DFT results

Task: estimate the optB88-vdW//rev-vdW-DF2 result for adsorbed CH2CH(CH)O on Rh(100) (remark: the same calculation in rev-vdW-DF2 missed its lab check).
Answer: E_form (ref. CH4(g), H2O(g), H2(g)) 2.98 eV

Task: estimate the DFT-HSE06 result for oxygen vacancy (V_O) in the vicinity of the HfO2/GaN(0001) interface (GaN(000-1)/a-HfO2, N face, interface 2, 1.5 Å into a-HfO2, site coordinated by 3 Hf) (remark: one site in one model; shallow levels aren't counted; a nearby site is lower; a lower state of another sort isn't counted; the defect moves or rebonds away from this site; a lower structure may be missing).
Answer: preferred charge state in the p-type limit (Fermi level at the GaN VBM) 2 e and stable defect charge state at EF = EC of GaN 0.00 e

Q: What does r2SCAN+rVV10//rev-vdW-DF2 give for P adatom overlayer on Al/Ru-terminated RuAl(110) (A = 1.01 nm²) (remark: not checked against measurements; at best metastable in rev-vdW-DF2; a forced packing, past saturation; the slab's lower magnetic state isn't used)?
A: The average formation energy per adsorbate with respect to PH3 and H2 gases, 17.8 adsorbates/nm² is -0.68 eV.

Q: What does LDA on r2SCAN+rVV10 geometries give for a wurtzite Al0.67Sc0.33N(0001) film sandwiched between Ti-terminated TiN(111) electrodes under short-circuit conditions (N = 8 cation planes, zigzag-chain ordered alloy, rock-salt TiN electrodes strained to the film, abrupt, single domain, Pt monolayer in place of the first-plane electrode metal at the top interface, polarization pointing toward the bottom interface) (remark: the same calculation in HSE06 missed its lab check; the electrode is strained by up to 5.6%; an electrode reconstructed)?
A: The electron Schottky barrier height with polarization pointing away from the interface is 1.38 eV, the electron SBH at the interface on the head side of the polarization vector is 1.35 eV, the Φp (P pointing away from the interface) is 1.40 eV and the EF − EV at the interface that the polarisation points towards is 1.44 eV.

Task: estimate the DFT-PBEsol result for the band of the Hf-N stretch of N bonded to two C and Hf (mixed with the rock of CH3 bonded to C; rock of CH3 bonded to N; the higher in wavenumber of 2 such; 2 modes per cell) at the reacting site after the step N-H* + Hf(NEtMe)4 → N-Hf(NEtMe)3* + HNEtMe on Si(100)-2×1 saturated with one NH2 and one H per dimer (NH2 groups aligned on one side of the row) (simulation cell of 1.2 nm²) (remark: the product may have lower forms).
Answer: intensity-weighted ⟨ν̃_harm⟩ 545 cm-1

Task: estimate the ωB97M-V//ωB97X-D3(BJ) result for the gas-phase ligand exchange Co(Me-amd)2 + BH3 → CoH(Me-amd) + BH2N(C(CH3)(NCH3))(CH3) (Me-amd: N,N'-dimethylacetamidinate) (remark: not checked against measurements; a far lower saddle may exist).
Answer: H(TS) − H(separated reactants) at 298 K, quartet path, step 2 of 2 -80.8 kJ/mol

Q: What does RPBE//rev-vdW-DF2 give for BF3* dissociation to BF2* + F* at the (100) surface of iridium?
A: The energy barrier for the surface reaction from the adsorbed initial state is 0.99 eV and the ETS − E(gas-phase reactant) is 1.07 eV.

Q: What does HSE06 on r2SCAN geometries give for an O atom (bonded to 1 Ga and 2 Zn; 3.48 Å from the defect) at an O vacancy with one H 3.5 Å away (charge -1; as H on metal; the missing O was bonded to 1 In, 1 Ga and 1 Zn; the metals nearest to the vacant site are Zn at 1.7 Å, In at 1.9 Å, In at 2.4 Å, Zn at 3.3 Å and In at 3.4 Å) in amorphous multicomponent oxide with In, Ga and Zn cations in a mole ratio of 2:1:2 (remark: such values missed their lab check; a learned potential made the glass; it may ionize in a larger cell; metals trap two of the electrons, and in HSE06 such forms are almost never as stable as charge +1)?
A: The ¹⁷O NMR quadrupolar coupling parameter C_Q is 4.75 MHz.

Task: estimate the LAK on r2SCAN geometries result for Se-doped InN (P63mc, 6.25% of N sites substituted, 2.0×10²¹ cm⁻³) (neutral dopants on a regular lattice, r2SCAN cell of the dopant-free crystal, SOC off) (remark: the same calculation in HSE06 missed its lab check).
Answer: calculated band gap change of the undoped host at the same electron concentration in a jellium background -0.041 eV, blue shift of the absorption edge of the undoped host at the same electron concentration in jellium 2.250 eV, optical mass m_opt with the donors replaced by host atoms and jellium at the same free-electron count 0.556 m0 and unscreened Drude plasma energy with the dopants replaced by jellium at the same free-electron density 2.23 eV

Q: What does HISS give for a defect pair of a F-on-O substitution and a vacant O site (F_O–Va_O) in α-Al2O3 [R-3c, No. 167] (spin-polarized, total moment 0 μB at charge state +3 and 1 μB at charge state +2, not the lowest-energy structure but a metastable one at charge state +3) (remark: the pair isn't bound at some charges; such values missed their lab check)?
A: The E(q = +3, Req of q = +2) − E(q = +3, Req of q = +3) is 1.68 eV, the Huang–Rhys factor in charge state +3, starting from the geometry of charge state +2 is 27, the effective phonon frequency ħΩ for charge state +3 in the +3/+2 configuration coordinate diagram is 55 meV, the E(q = +2, Req of q = +3) − E(q = +2, Req of q = +2) is 1.66 eV, the Huang–Rhys factor in charge state +2, starting from the geometry of charge state +3 is 27 and the effective phonon frequency ħΩ for charge state +2 in the +3/+2 configuration coordinate diagram is 55 meV.

Q: What does RPBE//rev-vdW-DF2 give for the reaction CH3O* → HCHO* + H* on Al-terminated Ni2Al3(10-11) (remark: the saddle is mainly another motion than the bond's breaking)?
A: The energy barrier for the surface reaction from the adsorbed initial state is 1.62 eV.

Q: What does DFT-r2SCAN give for an O atom (bonded to 1 In and 2 Ga; 2.69 Å from the defect) at an O vacancy holding one H (charge -1; as H on metal; the missing O was bonded to 1 In and 2 Ga; nearest metals Ga at 1.6 Å, Ga at 2.0 Å, In at 2.2 Å, Ga at 3.3 Å and Ga at 3.3 Å) in amorphous indium gallium oxide with an atomic In:Ga ratio of 1:5 (remark: not checked against measurements; a learned potential made the glass; metals trap two of the electrons, and in HSE06 such forms are almost never as stable as charge +1; without the cell's charged background, about 0.2 eV higher per unit of positive charge; with the core hole its sign may differ)?
A: The O 1s XPS binding energy shift (initial-state approximation) referenced to the mean of all O sites in the defect-free film is -0.56 eV and the initial-state oxygen 1s core-electron binding energy minus that of the same atom without the defect is 0.00 eV.